| Formula | Symmetry | Case | Method | Remark | Result |
|---|---|---|---|---|---|
| monoclinic HfO2 | P21/c | In on Hf's site next to a vacancy of O, on the O site with 3 Hf neighbours at a mean 2.08 Å, net spin 1 μB at charge 0 and 0 μB at charge -1 | r2SCAN | one charge is never the lowest (negative U); this method missed its lab check | transition level above valence band (0/-1) 2.54 eV; transition level below conduction band (0/-1) 2.05 eV |
| Cu$_{2}$O (copper(I) oxide) | Pn$\bar{3}$m | H–H complex ($\mathrm{H_{i}}$–$\mathrm{H_{i}}$), ground-state structure at each charge state q | DD-r2SCAN | not checked against measurements | transition level above valence band (+1/0) 0.20 eV; pressure coefficient of the transition level's height above the valence band (+1/0) -22 meV/GPa; pressure coefficient of the transition level's depth below the conduction band (+1/0) 42 meV/GPa |
| cubic cadmium sulphide | F$\bar{4}$3m | substitutional Mo on the Cd site ($\mathrm{Mo_{Cd}}$) | HSE06 | less sure for a partly filled d or f shell | transition level above valence band (+2/+1) 1.33 eV; transition level below conduction band (+2/+1) 0.78 eV; transition level above valence band (+1/0) 1.96 eV; transition level below conduction band (+1/0) 0.15 eV |
| vacancy of P beside a vacancy of P across the layer in free-standing monolayer phosphorene | - | - | r2SCAN+rVV10+SOC | such values missed their lab check | transition level above valence band (0/-1) 1.38 eV; transition level below conduction band (0/-1) -0.35 eV; transition level relative to the vacuum level (0/-1) -3.82 eV |
| sinoite (disilicon dinitride oxide) | - | substitutional Nb on the Si site ($\mathrm{Nb_{Si}}$) | HSE06 | less sure for a partly filled d or f shell; a charge may not be stable; the carriers may be the host's own; the host's gap may be too narrow; this method missed its lab check | transition level above valence band (-2/-3) 6.41 eV; transition level below conduction band (-2/-3) 0.19 eV |
| ordered inverse spinel zinc orthostannate | P4$_{1}$22 | substitutional Br on the O site ($\mathrm{Br_{O}}$), Wyckoff site 8d, coordinated by 3 Zn and 1 Sn at an average distance of 2.04 Å | HSE06 + a hydrogenic model with r2SCAN's band mass | the host's gap may be too narrow; this method missed its lab check | transition level above valence band (+1/0) 3.30 eV; transition level below conduction band (+1/0) 0.03 eV |
| Ge substitutional at the Sn site of freestanding single-layer 1T-SnSe$_{2}$ | - | - | r2SCAN+rVV10 | depends on the cell's size; the carrier is lower when delocalised; one charge is never the lowest in HSE06 (negative U); such values missed their lab check | transition level above valence band (+1/0) -0.63 eV; transition level below conduction band (+1/0) 1.74 eV; transition level relative to the vacuum level (+1/0) -6.97 eV |
| tetragonal PTO | P4mm | substitutional Si on the Pb site ($\mathrm{Si_{Pb}}$) | HSE06 | a lower state may be missing; the host's gap is unsure | transition level above valence band (+2/+1) 2.54 eV; transition level below conduction band (+2/+1) 0.60 eV; transition level above valence band (+1/0) 2.84 eV; transition level below conduction band (+1/0) 0.30 eV |
| cubic STO | Pm$\bar{3}$m | substitutional Mo on the Ti site ($\mathrm{Mo_{Ti}}$) | DD-RSH-CAM | a charge may not be stable; less sure for a partly filled d or f shell | transition level above valence band (0/-1) 3.26 eV; transition level below conduction band (0/-1) 1.01 eV |
| 4H-SiC | P63mc | Ti on Si's site next to a vacancy of C, on the hexagonal site of C and the quasi-cubic site of Si, net spin 1 μB at charge -1 and 0 μB at charge -2 | HISS | this method missed its lab check | transition level above valence band (-1/-2) 2.71 eV; transition level below conduction band (-1/-2) 0.97 eV |
| ordered Hf$_{0.5}$Zr$_{0.5}$O$_{2}$ | Pc | substitutional S on the O site ($\mathrm{S_{O}}$), ordered alloy, ground-state structure in each charge state | r2SCAN | its two charges lie on unlike sites or axes; one charge would lose its carrier to a band; not checked against measurements | transition level above valence band (0/-1) 4.49 eV; pressure coefficient of the transition level's height above the valence band (0/-1) 14 meV/GPa; pressure coefficient of the transition level's depth below the conduction band (0/-1) -1 meV/GPa |
| monoclinic ZrO2 | P21/c | C on O's site next to C on O's site, in its lowest form at each charge | HSE06 | not checked against measurements | transition level above valence band (+2/+1) 3.54 eV; pressure coefficient of the transition level's height above the valence band (+2/+1) -9 meV/GPa; pressure coefficient of the transition level's depth below the conduction band (+2/+1) 6 meV/GPa |
| sulfur substituting for tungsten in a free-standing 2H Janus WSSe single layer | - | - | r2SCAN+rVV10 | such values missed their lab check | transition level above valence band (+1/0) 0.04 eV; transition level below conduction band (+1/0) 1.81 eV; transition level relative to the vacuum level (+1/0) -5.63 eV; transition level above valence band (0/-1) 1.34 eV; transition level below conduction band (0/-1) 0.51 eV; transition level relative to the vacuum level (0/-1) -4.33 eV |
| HfSiO$_{4}$ (hafnium silicate) | I4$_{1}$/amd | Cl interstitial defect ($\mathrm{Cl_{i}}$) | r2SCAN with HSE06 band edges | a lower state may be missing; the guest may have taken a host atom's site; the host's gap may be too narrow; the carriers probably lie mostly on the host's atoms | transition level above valence band (-1/-3) 5.89 eV; transition level below conduction band (-1/-3) 1.36 eV |
| β-silicon nitride | P6$_{3}$/m | Ge–vacancy complex ($\mathrm{Ge_{Si}}$–$\mathrm{v_{N}}$), N site in a shell of 3 Si, mean radius 1.73 Å, charge states +3 and +2 with net moments of 0 μB and 1 μB respectively | r2SCAN | one charge is never the lowest (negative U); one charge would lose its carrier to a band; this method missed its lab check | transition level above valence band (+3/+2) -0.18 eV; transition level below conduction band (+3/+2) 5.17 eV |
| anatase titanium dioxide | - | substitutional Sc on the Ti site ($\mathrm{Sc_{Ti}}$) | DD-RSH-CAM | less sure for a partly filled d or f shell; this method missed its lab check | transition level above valence band (+3/+2) 1.11 eV; transition level below conduction band (+3/+2) 3.55 eV; transition level above valence band (+2/0) 1.48 eV; transition level below conduction band (+2/0) 3.18 eV; transition level above valence band (0/-1) 1.55 eV; transition level below conduction band (0/-1) 3.11 eV |